Q: What does PBE0-D3(BJ) on r2SCAN+rVV10 geometries give for the reaction Ge-S + H2O → Ge-OH + H-S of one molecule with one Ge-S bond in GeS2 (amorphous) (at one 2.14 Å bond picked for a low transition state and for a low product, with the attacked Ge bonded to 3 S, and the leaving S to 2 Ge at an angle of 100° to the bond) (remark: not checked against measurements; a learned potential made the glass)?
A: The E(pre-reaction complex) − E(empty glass) − E(free molecule) is -1.41 eV.

Task: estimate the PBE0-D3(BJ) on r2SCAN+rVV10 geometries result for the reaction Si-O + H2O → Si-OH + H-O of one molecule with one Si-O bond in SiCO glass without hydrogen (carbon content 9 at.%, represented by Si42C10O64) (at one 1.63 Å bond picked as typical, with the attacked Si bonded to 4 O, and the leaving O to 2 Si at an angle of 134° to the bond) (remark: not checked against measurements; the glass is a bond-switching model).
Answer: E(pre-reaction complex) − E(empty glass) − E(free molecule) -0.03 eV

Task: estimate the r2SCAN on r2SCAN+rVV10 geometries result for the reaction Si-CH3 + HBr → Si-Br + CH4 of one molecule with one Si-CH3 bond in amorphous organosilicate dielectric (SiCOH) averaging 0.67 methyl groups per silicon atom (simulated as Si27C18O45H54) (at one 1.85 Å bond picked as typical, with the attacked Si bonded to 3 O and 1 C, and the leaving C to 3 H and 1 Si at angles of 108°, 112° and 113° to the bond) (remark: not checked against measurements; the glass is a bond-switching model).
Answer: E(pre-reaction complex) − E(empty glass) − E(free molecule) -0.08 eV

Q: What does r2SCAN on r2SCAN+rVV10 geometries give for the reaction Si-O + HF → Si-F + H-O of one molecule with one Si-O bond in Zn2SiO4 (amorphous) (at one 1.6 Å bond picked for a low transition state, with the attacked Si bonded to 4 O, and the leaving O to 1 Si and 1 Zn at an angle of 109° to the bond) (remark: not checked against measurements; a learned potential made the glass; other bonds change too; the search is unsure in glasses with a metal; the molecule is no longer intact at the start)?
A: The E(pre-reaction complex) − E(empty glass) − E(free molecule) is -1.07 eV.

Task: estimate the PBE0-D3(BJ) on r2SCAN+rVV10 geometries result for the reaction P-O + H2 → P-H + H-O of one molecule with one P-O bond in Si32P4O74 model of phosphosilicate glass with one phosphorus atom per eight silicon atoms (at one 1.57 Å bond picked as typical, with the attacked P bonded to 4 O, and the leaving O to 1 P and 1 Si at an angle of 153° to the bond) (remark: not checked against measurements; the glass is a bond-switching model).
Answer: E(pre-reaction complex) − E(empty glass) − E(free molecule) -0.15 eV

Task: estimate the r2SCAN+rVV10 result for the reaction Si-H + HF → Si-F + H2 of one molecule with one Si-H bond in hydrogenated a-SiCN containing 21 atom % H (Si46N32C26H28 supercell) (at one 1.47 Å bond picked for a low transition state, with the attacked Si bonded to 1 H, 2 N and 1 C, and the leaving H to 1 Si) (remark: not checked against measurements; the glass is a bond-switching model; this glass's gap and easiest reactions may be those of defects).
Answer: E(pre-reaction complex) − E(empty glass) − E(free molecule) -0.20 eV

Task: estimate the r2SCAN+rVV10 result for the reaction Si-N + HF → Si-F + H-N of one molecule with one Si-N bond in a-SiBCN (8 at.% H, Si28B24N54C8H10 supercell) (at one 1.83 Å bond picked for a low product, with the attacked Si bonded to 3 N and 1 C, and the leaving N to 1 B and 2 Si at angles of 97° and 127° to the bond) (remark: not checked against measurements; the glass is a bond-switching model; this glass's gap and easiest reactions may be those of defects).
Answer: E(pre-reaction complex) − E(empty glass) − E(free molecule) -0.37 eV

Q: What does PBE0-D3(BJ) on r2SCAN+rVV10 geometries give for the reaction Si-CH3 + H2O → Si-OH + CH4 of one molecule with one Si-CH3 bond in amorphous SiC:H with a hydrogen content of 42 at.% (simulation cell Si40C44H60) (at one 1.88 Å bond picked for a low transition state, with the attacked Si bonded to 2 C and 2 Si, and the leaving C to 3 H and 1 Si at angles of 108°, 109° and 114° to the bond) (remark: not checked against measurements; the glass is a bond-switching model)?
A: The E(pre-reaction complex) − E(empty glass) − E(free molecule) is -0.18 eV.